Calculated properties

1. intermetallic Hf8Cu5Pb2 (P4_2/mnm): r²SCAN (remark: the magnetic order is undecided) largest site-resolved magnetic moment 0.07 μB, magnetic polarization J 0.04 T, unsigned degree of spin polarisation at EF 4 %, energy of the lowest non-ferromagnetic order relative to the ferromagnetic state 0.0 meV per magnetic atom